Crystal & Space group & Case & Theory & Result \\
\hline
rock-salt LuBi & Fm-3m & (001) surface, 15.3 Å film & r2SCAN & average nearest-neighbor distance 3.059 Å; slab thickness d between the centres of the outermost atoms 12.73 Å; closest atom–atom distance 2.995 Å \\
Sc$_3$In & - & (111)-oriented film, around 8 angstroms thick, outermost indium swapped out for magnesium & PBEsol & average nearest-neighbor distance 3.128 Å; vertical distance between the top and bottom atoms 5.202 Å; substituent–host NN distance in the slab 3.150 Å \\
CoNi$_2$Cu(110) & Pmm2, orthorhombic & 8.0 Å thick film & PBEsol & average nearest-neighbor distance 2.398 Å; slab thickness d between the centres of the outermost atoms 6.182 Å; closest atom–atom distance 2.348 Å \\
B20 ruthenium monosilicide(001) & - & 4.7 Å thick film & PBEsol & average nearest-neighbor distance 2.386 Å; slab thickness d between the centres of the outermost atoms 3.019 Å; closest atom–atom distance 2.383 Å \\
Ti$_2$SiGe(100) & C2/m, monoclinic & 4.4 Å thick film & PBEsol & average nearest-neighbor distance 2.610 Å; slab thickness d between the centres of the outermost atoms 2.189 Å; closest atom–atom distance 2.590 Å \\
Ti$_3$Pb(0001) & P6$_3$/mmc, hexagonal & 7.1 Å thick film & PBEsol & average nearest-neighbor distance 2.848 Å; slab thickness d between the centres of the outermost atoms 5.400 Å; closest atom–atom distance 2.817 Å \\
V$_2$B$_3$(001) & Cmcm, orthorhombic & 10.4 Å thick film & PBE & average nearest-neighbor distance 1.929 Å; slab thickness d between the centres of the outermost atoms 8.969 Å; closest atom–atom distance 1.696 Å \\
InGaAlN$_3$(001) & P2$_1$, monoclinic & 9.8 Å thick film & PBEsol & average nearest-neighbor distance 1.902 Å; slab thickness d between the centres of the outermost atoms 8.480 Å; closest atom–atom distance 1.791 Å \\
PtSeTe(11$\bar{2}$0) & P3m1, trigonal & 7.8 Å thick film & PBE & average nearest-neighbor distance 2.536 Å; slab thickness d between the centres of the outermost atoms 6.216 Å; closest atom–atom distance 2.437 Å \\
Nb$_3$Ga$_2$(100) & P4/mbm, tetragonal & 3.5 Å thick film & PBE & average nearest-neighbor distance 2.713 Å; slab thickness d between the centres of the outermost atoms 2.437 Å; closest atom–atom distance 2.712 Å \\
cesium tetrabromoaluminate(001) & Pnma, orthorhombic & 15.4 Å thick film & PBE & average nearest-neighbor distance 2.585 Å; slab thickness d between the centres of the outermost atoms 14.56 Å; closest atom–atom distance 2.306 Å \\
Mo2SiGe & - & (100) film, about 10 Å thick, with V for the outermost Mo & PBE & average nearest-neighbor distance 2.504 Å; vertical distance between the top and bottom atoms 8.405 Å; substituent–host NN distance in the slab 2.424 Å \\
Ni2GaBi & Pmc21 & (010) surface, 12.0 Å film & PBEsol & average nearest-neighbor distance 2.427 Å; slab thickness d between the centres of the outermost atoms 10.62 Å; closest atom–atom distance 2.366 Å \\
Ni3Ga4 & C2/m & (001) surface, 13.7 Å film & PBEsol & average nearest-neighbor distance 2.376 Å; slab thickness d between the centres of the outermost atoms 11.98 Å; closest atom–atom distance 2.336 Å \\
SnSb$_2$Te$_4$ & R$\bar{3}$m, rhombohedral & two-dimensional (2D) nanosheet, 2-layer-thick film & rVV10 & average nearest-neighbor distance 3.104 Å; vertical distance between the top and bottom atoms 25.25 Å; average layer spacing d$_{avg}$ 14.02 Å \\
WMo$_2$Si$_6$(001) & C222, orthorhombic & 19.6 Å thick film & LDA & average nearest-neighbor distance 2.509 Å; slab thickness d between the centres of the outermost atoms 17.56 Å; closest atom–atom distance 2.418 Å \\